Calculated properties

V4AuC2S (P-6m2) by DFT (PBEsol) → elastic constant C33 339.6 GPa, elastic constant C44 99.56 GPa, Poisson's ratio (Hill average) 0.295, longitudinal speed of sound in a polycrystal 6.550 km/s, transverse speed of sound in a polycrystal 3.533 km/s, elastic Debye temperature 520.0 K
Pb5S2Se3 (R-3m, No. 166) by DFT-LDA → elastic constant C33 89.47 GPa, elastic constant C44 55.37 GPa, Poisson's ratio (Hill average) 0.256, longitudinal speed of sound in a polycrystal 3.571 km/s, transverse speed of sound in a polycrystal 2.044 km/s, elastic Debye temperature 228.2 K
Al4AsSe3 (I4/mmm, No. 139) by DFT (PBEsol) → elastic constant C33 147.7 GPa, elastic constant C44 26.00 GPa, Poisson's ratio (Hill average) 0.298, longitudinal speed of sound in a polycrystal 5.249 km/s, transverse speed of sound in a polycrystal 2.815 km/s, elastic Debye temperature 350.0 K
yttrium zirconium boride (YZrB4) (P6/mmm, No. 191) by r2SCAN meta-GGA → elastic constant C33 391.9 GPa, elastic constant C44 206.9 GPa, Poisson's ratio (Hill average) 0.128, longitudinal speed of sound in a polycrystal 9.184 km/s, transverse speed of sound in a polycrystal 5.998 km/s, elastic Debye temperature 876.2 K
intermetallic Sr2CuGa3 (P-6m2, No. 187) by DFT (PBEsol) → elastic constant C33 43.74 GPa, elastic constant C44 27.56 GPa, Drude plasma energy (mean over directions) 4.582 eV, Drude plasma energy (in the basal plane) 4.793 eV, Drude plasma energy (along c) 4.129 eV, resistivity times mean free path, ρλ (mean over directions) 12.09 10⁻¹⁶ Ω m²
CaAsS3 (R-3, No. 148) by rVV10 → elastic constant C33 31.16 GPa, elastic constant C44 9.77 GPa, highest zone-centre vibration of the computed cell 384.0 cm⁻¹, Poisson's ratio (Hill average) 0.256
potassium lithium oxide (KLiO) (I4/mmm, No. 139) by DFT (PBEsol) → elastic constant C33 55.84 GPa, elastic constant C44 5.44 GPa, Poisson's ratio (Hill average) 0.349, longitudinal speed of sound in a polycrystal 4.932 km/s, transverse speed of sound in a polycrystal 2.374 km/s, elastic Debye temperature 295.6 K
chalcopyrite ZnSiSb2 by rev-vdW-DF2 → elastic constant C33 75.93 GPa, elastic constant C44 37.98 GPa, highest zone-centre vibration of the computed cell 325.3 cm⁻¹, Poisson's ratio (Hill average) 0.254, longitudinal speed of sound in a polycrystal 4.248 km/s, transverse speed of sound in a polycrystal 2.440 km/s